Computed values

BaVNiAs2 [I-4m2]; PBEsol+SOC; D(E) averaged from about 0.2 eV below to about 0.2 eV above EF 0.498 states/eV per atom; max. atomic spin moment ms 1.159 μ_B; largest orbital moment magnitude on any atom 0.013 μ_B
CaCu2GaSi [I4mm], on the lattice of CaRh2GaSi; DFT (r2SCAN); bulk resistivity × MFP, c direction 9.823 10⁻¹⁶ Ω m²
wurtzite ZnS [P63mc]; LAK; computed smallest direct gap 3.283 eV; vs observed: band gap = 3.91 eV (2H, 2 K, gap at Gamma)
ZrTa2Ga4 [I4/mmm]; optB88-vdW; D(E) averaged from about 0.2 eV below to about 0.2 eV above EF 0.269 states/eV per atom
LaIrRh [Imma]; DFT (r2SCAN); electron-phonon resistivity at 300 K 39.1 μΩ cm
Cs2SeI4 [I4/mmm]; optB88-vdW; cell volume per atom 51.3 Å3/atom
InAl2P3 [Imm2], +1.2% biaxial strain in the (001) plane; SevenNet-0 (machine-learned potential); E(ε) − E(0) 2.142 meV atom⁻¹; mean in-plane stress σ∥ (positive = tensile) 1.272 GPa
GaSBr [C2/m]; BEEF-vdW (remark: without LO-TO splitting); highest-frequency Γ mode without LO–TO splitting 350 cm^-1
Al2CO [I-42d], -2% uniaxial strain along [100]; DFT (r2SCAN); E(ε) − E(0) 1.369 meV atom⁻¹; stress along the uniaxial loading direction (positive for tension) -1.836 GPa
InGa2P2As [I-4m2], +1.2% biaxial strain in the (001) plane; GFN1-xTB (tight binding); cell volume per atom 23.9 Å3/atom
MoRu2Ni [P-6m2]; vdW-DF-cx; D(E) averaged from about 0.2 eV below to about 0.2 eV above EF 1.337 states/eV per atom; avg. Fermi velocity vF 3.057 10⁵ m/s
ordered Al2CS0.5Se0.5 [I-4], +5.4% shear strain between [100] and [001]; DD-PBE0; computed E_gap 2.23 eV
Sr4MgTe5 [R-3m], on the lattice of Ca4MgTe5; hybrid DFT (HSE06); computed smallest direct gap 2.876 eV
CrWMo2Pt8 [I4/mmm]; DFT (r2SCAN); mass density 18.28 g/cm³; average nearest-neighbor distance 2.712 Å; unit cell dimension a 3.896 Å; c 23.80 Å; mean bond length at the W site for 12-fold coordination 2.713 Å; mean bond length at the Cr site for 12-fold coordination 2.713 Å
MgV2Rh3 [P4/mmm]; optB88-vdW; D(E) averaged from about 0.2 eV below to about 0.2 eV above EF 1.161 states/eV per atom; degree of spin polarisation around EF 3.30 %; max. atomic spin moment ms 0.240 μ_B
LiMgSeCl [R3m]; DFT (PBEsol) (remark: doubtful); orientationally averaged effective hole mass (harmonic average) 0.608 m0
ordered Sr3As1.5P0.5 [Cm]; DFT (r2SCAN) (remark: doubtful: it relaxed to a cell whose proportions differ from the given one's by over 8%); E_form -1.31 eV atom⁻¹
Ni5AsTe2 [I4/mmm]; DFT (r2SCAN) (remark: doubtful: it includes the strain energy of another functional's geometry); E_form -0.19 eV atom⁻¹
Al2PAs [R3m]; DFT (PBEsol); C13 42.13 GPa; C33 153.5 GPa; C44 37.61 GPa; Poisson's ratio (Hill) 0.272; HV (empirical estimate) 6.449 GPa; polycrystalline longitudinal elastic wave velocity vl 6.662 km s⁻¹
Zr2PbGeS6Se2 [Cm], -0.5% biaxial strain in the (100) plane; r2SCAN+D3(BJ); softest optical mode frequency at q = 0 (negative if unstable) 31.53 cm^-1
BaLaPt2Zn2 [P-3m1]; MACE-MPA-0 (machine-learned potential); cell volume per atom 25.1 Å3/atom
HfTaNbC3 [I4mm]; DFT (PBEsol); C33 678.9 GPa; C44 185.0 GPa; Drude plasma energy ħω_p averaged over directions 6.439 eV; unscreened plasma energy in the basal plane 6.303 eV; Drude plasma energy ħω_p along the c axis 6.702 eV; product of resistivity and electron mean free path, averaged over directions 9.239 10⁻¹⁶ Ω m²
Hf4AgGa [I422]; PET-MAD-S 1.6 (machine-learned potential); C44 67.67 GPa; Poisson's ratio (Hill) 0.318; polycrystalline longitudinal elastic wave velocity vl 3.717 km s⁻¹; isotropic aggregate VS 1.921 km s⁻¹; Debye temperature from elastic wave velocities 234.8 K
TiSnO4 [I-4m2]; hybrid DFT (HSE06); computed smallest direct gap 4.362 eV